monoclinic Hf2ZrSe4Te2 (space group C2/m, monoclinic), (100) plane strained biaxially by +4.5%
functional: PBE+D3(BJ)
lattice parameter along the a axis: 14.24 Å
cell parameter along the b axis: 3.939 Å
c: 9.409 Å
ρ_calc: 6.755 g/cm3
mean nearest-neighbour distance: 2.714 Å
shortest Se–neighbor distance in the first coordination shell: 2.655 Å